Computed values

Within PBEsol, NbMo3C2N2 in P-3m1 is found to have a computed VBM–CBM gap of 0.00 eV.
MgCd3SSe3 in R3m (-1% isotropic strain within the (0001) plane) was studied in DD-RSH-CAM, where its computed VBM–CBM gap equals 2.33 eV.
Mg3CdAs8 in C222 was studied in PBEsol, where its computed VBM–CBM gap equals 0.78 eV.
Within GLLB-SC, ZrTiGe2O8 in Immm (under 2.5 GPa) is found to have a computed VBM–CBM gap of 3.61 eV.
CdBe3S3Se in Pmm2 (+3% strain along [100], no Poisson relaxation) was studied in TM, where its computed VBM–CBM gap equals 2.55 eV.
CaZnSi in I4_1md was studied in HISS, where its computed VBM–CBM gap equals 0.00 eV.
Within HSE06, NaLi3ZrSe4 in P-43m is found to have a computed VBM–CBM gap of 3.67 eV.
Within M11, MgCd2SSe2 in P3m1 is found to have a computed VBM–CBM gap of 5.77 eV.